* nickel aluminum chloride (NiAlCl6) in C2/m, (100) biaxial strain, ε = +1.5%: PBEsol+SOC density of states N(E) averaged over approximately EF ± 0.4 eV 0.343 states/eV per atom, largest atomic spin magnetic moment 0.663 Bohr magnetons, magnitude of the largest atomic orbital magnetic moment 0.037 Bohr magnetons
* Ir4Pt6Ni2CuAu3 in P1, at 3 GPa: r2SCAN+SOC density of states N(E) averaged over approximately EF ± 0.4 eV 1.025 states/eV per atom
* vanadium iridium germanide (VIrGe) in P-42m, constrained to the TaIrGe lattice: GAM density of states N(E) averaged over approximately EF ± 0.4 eV 0.694 states/eV per atom
* STe2 in Fmm2: rev-vdW-DF2 (remark: doubtful) density of states N(E) averaged over approximately EF ± 0.4 eV 0.366 states/eV per atom
* MoSeTe in Pm: LDA density of states N(E) averaged over approximately EF ± 0.4 eV 0.340 states/eV per atom
* orthorhombic dichromium boride: AM05 (remark: doubtful: the average over energy may be far from the value at the Fermi level itself, and can even change the other way) density of states N(E) averaged over approximately EF ± 0.4 eV 0.828 states/eV per atom
* Pt2P in P4/mmm: HSE12s density of states N(E) averaged over approximately EF ± 0.4 eV 0.302 states/eV per atom
* MnPt9Au2 intermetallic in P4/mmm, (100) biaxial strain, ε = +1.5%: LDA density of states N(E) averaged over approximately EF ± 0.4 eV 1.029 states/eV per atom, electron spin polarization in an energy window around EF 9.83 %, largest atomic spin magnetic moment 3.466 Bohr magnetons
* TiRuAl intermetallic in Amm2: r²SCAN density of states N(E) averaged over approximately EF ± 0.4 eV 0.941 states/eV per atom
* Ni2Au3CuSn6 intermetallic in P-31m, (0001) biaxial strain, ε = +1%: GGA-PBEsol (remark: doubtful: the average over energy may be far from the value at the Fermi level itself, and can even change the other way) density of states N(E) averaged over approximately EF ± 0.4 eV 0.417 states/eV per atom
* Sn4Si7C in P3m1: r²SCAN density of states N(E) averaged over approximately EF ± 0.4 eV 0.119 states/eV per atom
* TaNbCo4 intermetallic in P6_3mc, without spin polarization: BEEF-vdW density of states N(E) averaged over approximately EF ± 0.4 eV 1.556 states/eV per atom, energy difference ΔE relative to the calculation started from ferromagnetic (FM) order 8.55 meV per Co atom